[HSE06 hybrid DFT] L10 VPt(101) surface, film 11.0 angstroms in thickness: DOS within ~0.2 eV of E_F = 0.725 states/eV per atom
[GGA-PBEsol] ErCuAl [P-62m], (10-10) surface, 6.0 Å film: DOS within ~0.2 eV of E_F = 2.806 states/eV per atom, spin polarization around the Fermi energy = -76.85 %, maximum spin magnetic moment on a single atom = 2.515 Bohr magnetons
[MS0] CaIr₂In₇(100) surface [No. 139], film 9.1 angstroms in thickness: DOS within ~0.2 eV of E_F = 0.553 states/eV per atom
[r2SCAN meta-GGA] Mg₂ScZn(110) surface [No. 99], film 17.8 angstroms in thickness: DOS within ~0.2 eV of E_F = 0.644 states/eV per atom
[rMS-RPBEl] ScFeAl₂(110) surface [No. 123], film 4.1 angstroms in thickness: DOS within ~0.2 eV of E_F = 0.618 states/eV per atom, maximum spin magnetic moment on a single atom = 2.284 Bohr magnetons
[HSE06 hybrid DFT] FeIrPt₆ [No. 139]: DOS within ~0.2 eV of E_F = 0.425 states/eV per atom, spin polarization around the Fermi energy = 9.81 %, maximum spin magnetic moment on a single atom = 3.806 Bohr magnetons
[GGA-PBEsol] Ti2CoPd [P4/mmm], (110) surface, 7.9 Å film: DOS within ~0.2 eV of E_F = 1.272 states/eV per atom, maximum spin magnetic moment on a single atom = 0.000 Bohr magnetons
[r2SCAN meta-GGA] Ta₂NbRu(110) surface [No. 225], film 11.3 angstroms in thickness: DOS within ~0.2 eV of E_F = 0.798 states/eV per atom
[r2SCAN meta-GGA] CoAuSn4, (10-10) film, about 8 Å thick ({211} on the underlying cubic axes): DOS within ~0.2 eV of E_F = 0.553 states/eV per atom
[HSE06 hybrid DFT] SrLaCo(001) surface [No. 63], film 7.9 angstroms in thickness: DOS within ~0.2 eV of E_F = 0.838 states/eV per atom
[HSE06 hybrid DFT] Pd₄Ag₅(001) surface [No. 139], film 4.0 angstroms in thickness (remark: doubtful): DOS within ~0.2 eV of E_F = 0.287 states/eV per atom
[r2SCAN meta-GGA] Ti₂V₂Mn(101) surface [No. 139], film 11.8 angstroms in thickness: DOS within ~0.2 eV of E_F = 1.153 states/eV per atom
[r2SCAN meta-GGA] NbVMo₃(010) surface [No. 63], film 15.6 angstroms in thickness: DOS within ~0.2 eV of E_F = 0.750 states/eV per atom
[GAM] Ti₃Ir₂NiIn₂Al, slab model of the (010) surface, film thickness ~13 Å, plane indexed on the ordered lattice, Ga replacing the outermost In atoms: DOS within ~0.2 eV of E_F = 0.810 states/eV per atom
[GGA-PBEsol] Ca₄Pt₃Ag(10-10) surface [No. 166], film 7.1 angstroms in thickness: DOS within ~0.2 eV of E_F = 0.309 states/eV per atom
[r2SCAN+rVV10] Sc₆AgTe₂(10-10) surface [No. 189], film 6.7 angstroms in thickness: DOS within ~0.2 eV of E_F = 1.317 states/eV per atom
[GGA-PBEsol] Sc4Rh2CoPd [R-3m]: DOS within ~0.2 eV of E_F = 0.602 states/eV per atom, VRH shear modulus G = 30.91 GPa, aggregate Young's modulus Y (VRH) = 86.39 GPa, elastic constant C11 = 198.2 GPa, elastic constant C12 = 120.3 GPa, elastic constant C13 = 102.5 GPa
[GGA-PBEsol] CaIr₂O₆(11-20) surface [No. 162], film 7.9 angstroms in thickness: DOS within ~0.2 eV of E_F = 0.601 states/eV per atom, maximum spin magnetic moment on a single atom = 0.000 Bohr magnetons
[r2SCAN+SOC] Ir₂ZnGa [No. 123]: DOS within ~0.2 eV of E_F = 0.232 states/eV per atom, mean carrier speed at the Fermi energy = 9.060 10⁵ m/s
[GGA-PBEsol] La3CrAl3Ge2 [P-62m], (10-10) surface, 18.6 Å film: DOS within ~0.2 eV of E_F = 0.509 states/eV per atom, spin polarization around the Fermi energy = -0.61 %, maximum spin magnetic moment on a single atom = 2.740 Bohr magnetons
[r2SCAN meta-GGA] CaAuInGa [No. 12]: DOS within ~0.2 eV of E_F = 0.289 states/eV per atom
[GGA-PBEsol] CaNiPN [P4/nmm]: DOS within ~0.2 eV of E_F = 0.392 states/eV per atom, VRH shear modulus G = 68.91 GPa, aggregate Young's modulus Y (VRH) = 175.8 GPa, elastic constant C11 = 201.7 GPa, elastic constant C12 = 78.77 GPa, elastic constant C13 = 87.73 GPa
[HSE12s] La₅IrGa₂(010) surface [No. 55], film 18.1 angstroms in thickness: DOS within ~0.2 eV of E_F = 0.862 states/eV per atom
[r2SCAN meta-GGA] Ta2VFe [Fm-3m], (110) surface, 10.8 Å film: DOS within ~0.2 eV of E_F = 1.088 states/eV per atom